First-principles data

* gas-phase DEA channel GaCl2(NSi2H6) + e⁻ → GaCl2 + NSi2H6⁻: r2SCAN-D4//ωB97X-D3(BJ) (remark: not checked against measurements) minimum energy thermochemically required for the reaction at 0 K 0.79 eV
* process MoF(g) + e⁻ → Mo(g) + F⁺(g) + 2e⁻: B2GP-PLYP-D3(BJ)//ωB97X-D3(BJ) (remark: not checked against measurements) minimum energy thermochemically required for the reaction at 0 K 22.20 eV
* the gas-phase dissociative electron attachment e⁻ + Ti(NMe2)4 → Ti(NMe2)3⁻ + NMe2: B2GP-PLYP-D3(BJ)//ωB97X-D3(BJ) (remark: not checked against measurements; a ground state's spin is unsure) minimum energy thermochemically required for the reaction at 0 K 3.68 eV
* gas-phase ion-pair formation e⁻ + NtBu → (CH3)2CN⁺ (rearranged) + CH3⁻ + e⁻, parent molecule: tert-butylnitrene: B2GP-PLYP-D3(BJ)//ωB97X-D3(BJ) (remark: not checked against measurements) minimum energy thermochemically required for the reaction at 0 K 6.85 eV
* gas-phase DEA channel SiCl(OH)2 + e⁻ → SiCl(OH) + OH⁻: ωB97M-V//ωB97X-D3(BJ) (remark: not checked against measurements) minimum energy thermochemically required for the reaction at 0 K 1.55 eV
* electron-impact fragmentation of ZrF(OH) gas into the cation Zr(OH)⁺ and the atomic anion F⁻: CCSD(T)//ωB97X-D3(BJ) (remark: not checked against measurements; a ground state's spin is unsure) minimum energy thermochemically required for the reaction at 0 K 9.54 eV
* gas-phase electron–NClBr collision process yielding the NBr⁺ fragment ion, a neutral Cl atom and 2 free electrons: PBE0-D3(BJ)//ωB97X-D3(BJ) (remark: not checked against measurements) minimum energy thermochemically required for the reaction at 0 K 12.74 eV
* gas-phase dipolar dissociation e⁻ + Fe(CO) → CO⁺ + Fe⁻ + e⁻: r2SCAN-D4//ωB97X-D3(BJ) (remark: not checked against measurements; a ground state's spin is unsure; the neutral has a lower form) minimum energy thermochemically required for the reaction at 0 K 14.53 eV
* gas-phase dissociative ionization e⁻ + MoCp(NH2) → MoCp⁺ + NH2 + 2 e⁻: r2SCAN-D4//ωB97X-D3(BJ) (remark: not checked against measurements) minimum energy thermochemically required for the reaction at 0 K 10.02 eV
* the gas-phase ion-pair formation e⁻ + ZnEt(OMe) → Zn(OMe)⁻ + C2H5⁺ + e⁻: B2GP-PLYP-D3(BJ)//ωB97X-D3(BJ) (remark: not checked against measurements) minimum energy thermochemically required for the reaction at 0 K 9.36 eV
* dissociative electron attachment to gas-phase RuO3 yielding O⁻ and RuO2: CCSD(T)//ωB97X-D3(BJ) (remark: not checked against measurements; some of this molecule's thresholds have a large triples correction) minimum energy thermochemically required for the reaction at 0 K 3.19 eV
* gas-phase dissociative ionization e⁻ + Ti(NMe2)(OH) → Ti(OH)⁺ + NMe2 + 2 e⁻: r2SCAN-D4//ωB97X-D3(BJ) (remark: not checked against measurements; an electronic state is unsure) minimum energy thermochemically required for the reaction at 0 K 9.96 eV
* the gas-phase dissociative ionization e⁻ + CHI2 → CHI⁺ + I + 2 e⁻: ωB97M-V//ωB97X-D3(BJ) (remark: not checked against measurements) minimum energy thermochemically required for the reaction at 0 K 11.04 eV
* gas-phase dissociative electron attachment e⁻ + GeH2(NMe2) → GeH2 + NMe2⁻: B2GP-PLYP-D3(BJ)//ωB97X-D3(BJ) (remark: not checked against measurements) minimum energy thermochemically required for the reaction at 0 K 1.73 eV
* gas-phase DEA channel Ga(OH)2 + e⁻ → Ga(OH) + OH⁻: r2SCAN-D4//ωB97X-D3(BJ) (remark: not checked against measurements) minimum energy thermochemically required for the reaction at 0 K 0.66 eV
* dissociative electron attachment to gas-phase SiH(SiH3)2 yielding H⁻ and Si(SiH3)2: CCSD(T)//ωB97X-D3(BJ) (remark: not checked against measurements) minimum energy thermochemically required for the reaction at 0 K 2.35 eV
* gas-phase ion-pair formation e⁻ + Ta(tBu)Cl4 → TaCl4⁻ + tBu⁺ + e⁻: ωB97M-V//ωB97X-D3(BJ) (remark: not checked against measurements; a ground state's spin is unsure) minimum energy thermochemically required for the reaction at 0 K 6.53 eV
* dissociative ionization of gaseous PH2(OH) into PH(OH) + H⁺ + 2 e⁻ by electron impact: B2GP-PLYP-D3(BJ)//ωB97X-D3(BJ) (remark: not checked against measurements) minimum energy thermochemically required for the reaction at 0 K 16.73 eV
* the gas-phase dissociative electron attachment e⁻ + SbMe2 → SbMe + CH3⁻: r2SCAN-D4//ωB97X-D3(BJ) (remark: not checked against measurements) minimum energy thermochemically required for the reaction at 0 K 2.23 eV
* gas-phase dissociative electron attachment e⁻ + C2HF3 → CF2=CH + F⁻, parent molecule: trifluoroethylene: PBE0-D3(BJ)//ωB97X-D3(BJ) (remark: not checked against measurements) minimum energy thermochemically required for the reaction at 0 K 1.85 eV
* dissociative electron attachment to gas-phase GeF2Cl2 yielding F⁻ and GeFCl2: ωB97M-V//ωB97X-D3(BJ) (remark: not checked against measurements) minimum energy thermochemically required for the reaction at 0 K 1.79 eV
* gas-phase dissociative electron attachment e⁻ + Sb(vinyl)3 → Sb(vinyl)2⁻ + C2H3: PBE0-D3(BJ)//ωB97X-D3(BJ) (remark: not checked against measurements) minimum energy thermochemically required for the reaction at 0 K 1.30 eV
* the gas-phase ion-pair formation e⁻ + IrI(CO)2 → IrI(CO)⁻ + CO⁺ + e⁻: PBE0-D3(BJ)//ωB97X-D3(BJ) (remark: not checked against measurements) minimum energy thermochemically required for the reaction at 0 K 13.41 eV
* SiCl2⁻ formation from gaseous SiCl2(PH3) by electron-induced dipolar dissociation with loss of PH3⁺: ωB97M-V//ωB97X-D3(BJ) (remark: not checked against measurements) minimum energy thermochemically required for the reaction at 0 K 9.02 eV